compound	space group	case	method	remark	result
GaAlB2N4	#38	uniaxial strain ε = -1% along [100]	vdW-DF-cx	-	reciprocal of the direction-averaged inverse hole effective mass 0.649 m_e; strain energy per atom 1.313 meV atom⁻¹; uniaxial tensile stress (negative in compression) -5.053 GPa
HfZrSiGe	#51	-	DFT-PBE	-	crystal density 8.249 g cm⁻³; mean nearest-neighbour (NN) spacing 2.740 Å; length of lattice vector a 7.580 Å; lattice parameter b 3.945 Å; lattice parameter c 4.987 Å; average Zr-site bond length (12 nearest neighbors) 3.017 Å
GaAlN2	P3m1	+3% uniaxial strain along [0001]	DFT (r2SCAN)	-	calculated direct gap Eg,dir 3.075 eV
Hf5CN4	#87	using the Ti5CN4 cell parameters	AM05	-	calculated band gap Eg 0.00 eV
HfTi3Si4	#11	-	DFT (r2SCAN)	-	smallest first-neighbour distance of titanium 2.564 Å; longest Ti–neighbour distance in the first coordination sphere 2.837 Å
Ge2SSe	#31	-	rev-vdW-DF2	without LO-TO splitting	ω_max(Γ) 291 cm^-1
ZrNi2	#227	at 3 gigapascals	AM05	-	N(E) within ~0.2 eV of EF 1.018 states/eV per atom
layered LiCoO2	#166	(11-20) in-plane biaxial strain of -0.5%	GLLB-SC	doubtful	me* 1.73 m_e
CuGaCl4	#10	-	PBE+D3(BJ)	-	E_f -0.88 eV per atom
Li3AuNi2O4	Fddd	-	DFT (r2SCAN)	-	largest on-site spin moment 1.400 μ_B
EuPt4Sn4	P63/mmc	-	PBE+U	-	E_f -0.53 eV per atom
MoV2	Fd-3m	-	PET-OMAD-S (machine-learned potential)	-	minimum optical phonon frequency ω_min at the Γ point (imaginary modes negative) 169.2 cm^-1
Ba2NbZrO6	#123	(100) in-plane biaxial strain of -4.5%	SevenNet-0 (machine-learned potential)	-	strain energy per atom 67.64 meV atom⁻¹; avg. in-plane stress (+ = tension) -17.83 GPa
Ni4SiPd3	#6	-	DFT-PBEsol	-	mean atomic volume 12.1 A^3/atom
cubic perovskite CsCdF3	-	(001) in-plane biaxial strain of +1%	DFT (r2SCAN)	-	minimum optical phonon frequency ω_min at the Γ point (imaginary modes negative) 80.50 cm^-1
YNbO4	#115	at 16 gigapascals	DFT-PBE	-	dilatation ΔV/V -7.966 %
CoNiSi	F-43m	-	PET-OMat-S (machine-learned potential)	-	E_f -0.05 eV per atom
Ni2AsSb	#187	at 8 gigapascals	optB88-vdW	-	N(E) within ~0.2 eV of EF 0.528 states/eV per atom; average band velocity magnitude at EF 5.812 10⁵ m/s
MgZn5O6	#157	-	DFT-PBE	-	calculated band gap Eg 1.12 eV
Sr3HfTi2O9	#123	-	vdW-DF	-	calculated band gap Eg 1.86 eV
YAl7N8	Cmmm	-	DFT-PBEsol	-	reciprocal of the direction-averaged inverse hole effective mass 0.557 m_e
Mg2AsCl	#156	-	DFT-PBE	without LO-TO splitting	ω_max(Γ) 327 cm^-1
FeCo2Pt	#225	using the FeCo2Ge cell parameters	DFT (r2SCAN)	-	N(E) within ~0.2 eV of EF 0.770 states/eV per atom; average band velocity magnitude at EF 4.348 10⁵ m/s; spin polarization near EF -68.56 %; largest on-site spin moment 2.948 μ_B
MgSO	#146	-	PBE+D3(BJ)	-	E_f -1.57 eV per atom
face-centered cubic Nb	-	-	AM05	-	N(E) within ~0.2 eV of EF 1.455 states/eV per atom; average band velocity magnitude at EF 5.284 10⁵ m/s
HfMoN2	#187	-	DFT-PBE	-	N(E) within ~0.2 eV of EF 0.279 states/eV per atom; average band velocity magnitude at EF 2.341 10⁵ m/s
VOClBr	#44	-	PBE+D3(BJ)	-	N(E) within ~0.2 eV of EF 0.348 states/eV per atom; average band velocity magnitude at EF 1.382 10⁵ m/s; spin polarization near EF 99.96 %; largest on-site spin moment 1.059 μ_B
WMo3S8	P-6m2	-	PET-OMat-S+D3(BJ) (machine-learned potential)	-	elastic stiffness constant C44 13.03 GPa; ν (Hill average) 0.242
LaPb2TaO6	#146	R3-ordered, unlike-pair fraction 59%	DFT-PBE	-	crystal density 8.594 g cm⁻³; mean nearest-neighbour (NN) spacing 2.163 Å; length of lattice vector a 6.217 Å; lattice parameter c 28.75 Å
Cs2InSbBr6	#225	(111) in-plane biaxial strain of -3%	DFT (r2SCAN)	-	mean atomic volume 39.1 A^3/atom
Hf2AlC3	#164	-	SevenNet-l3i5 (machine-learned potential)	-	elastic stiffness constant C44 92.20 GPa
In4P3As	#121	-	DFT-PBEsol	-	me* 0.03 m_e